Calculated properties

Crystal & System & Functional & Remark & ¹⁷O quadrupolar coupling constant C_Q [MHz] \\
\hline
a-InGaZnO$_{4}$ model prepared by cooling at 270 K/ps & O atom (bonded to 3 In and 1 Ga; 3.11 Å from the defect) at interstitial H (charge -1; as a hydroxyl; nearest metals Ga at 2.4 Å, In at 2.5 Å, Zn at 2.5 Å, In at 2.8 Å and In at 2.8 Å) & HSE06 on r2SCAN geometries & such values missed their lab check; a learned potential made the glass; metals trap two of the electrons, and in HSE06 such forms are almost never as stable as charge +1; includes a lasting rearrangement of the glass & -2.49 \\